[r2SCANh] triclinic Y₇InCr₈Te₈O₄₈ (space group #2): density = 5.63 g/cm3, energy relative to competing phases = 4 meV/atom